Formula & Space group & System & Theory & Remark & Result \\
\hline
Be1 S5 Zn4 & I4̄m2 & aluminum replacing beryllium, at the allowed chemical potentials that minimize its formation energy & r2SCAN with HSE06 band edges & further charges may be stable & formation energy in the +1 charge state with the Fermi level at the valence band maximum -2.10 eV; formation energy in the -1 charge state with the Fermi level at the valence band maximum 4.96 eV \\
Ag2InAlO4 & P-3m1 & Ho on Ag's site, in equilibrium with the phases into which the crystal would decompose & r2SCAN with HSE06 band edges & further charges may be stable & formation energy in the +2 charge state with the Fermi level at the valence band maximum 2.50 eV; formation energy in the +1 charge state with the Fermi level at the valence band maximum 4.48 eV \\
Cl6 Dy1 Na3 & P2₁/c & hafnium replacing dysprosium, at the allowed chemical potentials that minimize its formation energy & r2SCAN+rVV10 with HSE06 band edges & further charges may be stable & formation energy in the +1 charge state with the Fermi level at the valence band maximum -4.00 eV; formation energy in the 0 charge state with the Fermi level at the valence band maximum 0.89 eV; formation energy in the -1 charge state with the Fermi level at the valence band maximum 6.95 eV; formation energy in the -2 charge state with the Fermi level at the valence band maximum 14.21 eV \\
zinc telluride (ZnTe) & F4̄3m & chromium at an interstitial site, at the allowed chemical potentials that minimize its formation energy & r2SCAN+rVV10 with HSE06 band edges & - & formation energy in the +3 charge state with the Fermi level at the valence band maximum 1.11 eV; formation energy in the +2 charge state with the Fermi level at the valence band maximum 0.43 eV; formation energy in the +1 charge state with the Fermi level at the valence band maximum 0.63 eV \\
ordered In₀.₂₅Al₀.₇₅P & P4̄3m & native phosphorus interstitial, at the allowed chemical potentials that minimize its formation energy & r2SCAN with HSE06 band edges & further charges may be stable & formation energy in the +3 charge state with the Fermi level at the valence band maximum 1.64 eV; formation energy in the +2 charge state with the Fermi level at the valence band maximum 1.73 eV; formation energy in the +1 charge state with the Fermi level at the valence band maximum 1.67 eV; formation energy in the 0 charge state with the Fermi level at the valence band maximum 3.26 eV; formation energy in the -1 charge state with the Fermi level at the valence band maximum 4.82 eV \\
paratellurite (tellurium(IV) oxide) & - & aluminum replacing tellurium, at the allowed chemical potentials that minimize its formation energy & r2SCAN with HSE06 band edges & further charges may be stable & formation energy in the -1 charge state with the Fermi level at the valence band maximum 3.60 eV; formation energy in the -3 charge state with the Fermi level at the valence band maximum 10.96 eV \\
Mo2 O9 Zn3 & P2₁/m & zinc-site vacancy, Wyck. 2e, frac. coords 0.1 0.25 0.76, defect's lowest-energy growth limit & r2SCAN with HSE06 band edges & - & formation energy in the +2 charge state with the Fermi level at the valence band maximum 2.54 eV; formation energy in the +1 charge state with the Fermi level at the valence band maximum 2.59 eV; formation energy in the -1 charge state with the Fermi level at the valence band maximum 4.79 eV; formation energy in the -2 charge state with the Fermi level at the valence band maximum 6.53 eV \\
TlNdS2 & R-3m & Pb on Tl's site, in the growth that favours it most & r2SCAN+rVV10 with HSE06 band edges & - & formation energy in the +1 charge state with the Fermi level at the valence band maximum -0.48 eV; formation energy in the -1 charge state with the Fermi level at the valence band maximum 3.06 eV \\